## Li11Cu7Sb2 in P-3m1
r2SCAN, for the best-conducting or the mean polarisation results
remark: above a zero of ε1 at 1.79 eV that is too damped to count
energy of the lowest plasmon for the best-conducting or the mean polarisation: 11.09 eV

## Hf2BCl2 in R-3m, wavelength: 633, thickness: 10
r2SCAN+rVV10, for the best-conducting or the mean polarisation results
energy of the lowest plasmon for the best-conducting or the mean polarisation: 11.72 eV
photon energy at which transitions between bands give an ε2 of 1 for the best-conducting or the mean polarisation: 1.26 eV

## K2Hf3Se3S3 in Cm, wavelength: 633, thickness: 10
r2SCAN+rVV10, for the best-conducting or the mean polarisation results
energy of the lowest plasmon for the best-conducting or the mean polarisation: 1.51 eV
photon energy at which transitions between bands give an ε2 of 1 for the best-conducting or the mean polarisation: 2.33 eV

## Sr3Ni6Zn2Ge in P-3m1
r2SCAN, for the best-conducting or the mean polarisation results
remark: above a zero of ε1 at 5.90 eV that is too damped to count
energy of the lowest plasmon for the best-conducting or the mean polarisation: 11.67 eV

## KSrPt2P2 in P-3m1
r2SCAN+rVV10, for the best-conducting or the mean polarisation results
energy of the lowest plasmon for the best-conducting or the mean polarisation: 3.97 eV

## Y3SnC in Pm-3m
r2SCAN, for the best-conducting or the mean polarisation results
remark: above a zero of ε1 at 0.63 eV that is too damped to count
energy of the lowest plasmon for the best-conducting or the mean polarisation: 10.20 eV

## Sc3AuHg2N2 in P-3m1
r2SCAN+rVV10, for the best-conducting or the mean polarisation results
remark: above a zero of ε1 at 0.77 eV that is too damped to count
energy of the lowest plasmon for the best-conducting or the mean polarisation: 12.19 eV

## PbMo6S8 Chevrel phase, wavelength: 555, thickness: 200
r2SCAN, for the best-conducting or the mean polarisation results
remark: above a zero of ε1 at 0.37 eV that is too damped to count
energy of the lowest plasmon for the best-conducting or the mean polarisation: 21.53 eV